DFT results

We ran DFT (r2SCAN) on KCaP$_3$O$_9$ [Pnma, #62] and found that its mean atoms-in-molecules (AIM) basin volume for K is 21.7 Å^3, its mean atoms-in-molecules (AIM) basin volume for Ca is 11.9 Å^3, its mean atoms-in-molecules (AIM) basin volume for P is 3.0 Å^3 and its mean atoms-in-molecules (AIM) basin volume for O is 18.0 Å^3.